{"formula": "HCOO/Ru(10-15)", "xc": "rev-vdW-DF2", "remark": "this method missed its lab check", "formation energy w.r.t. H2O(g) + CH4(g) + H2(g) [eV]": 0.05}
{"formula": "CCO/Rh(111)", "xc": "rev-vdW-DF2", "remark": "this method missed its lab check", "formation energy w.r.t. CH4(g) + H2O(g) + H2(g) [eV]": 2.80}
{"formula": "SiH3 on (CH3)3CN-precovered Mo(110) (1.7 (CH3)3CN/nm²)", "case": "slab area 1.75 × 10⁻¹⁴ cm² per cell", "xc": "optB88-vdW//rev-vdW-DF2", "remark": "the same calculation in rev-vdW-DF2 missed its lab check on clean surfaces; an adsorbed state may be short-lived", "E_form using SiH4 gas and H2 gas as references [eV]": -2.05}
{"formula": "CH2CH adsorbed on Ir(111) precovered with 3.9 CH3C per nm²", "case": "1.03 nm² cell", "xc": "r²SCAN+rVV10//rev-vdW-DF2", "remark": "the same calculation in rev-vdW-DF2 missed its lab check on clean surfaces", "E_form using CH4 gas and H2 gas as references [eV]": 1.64}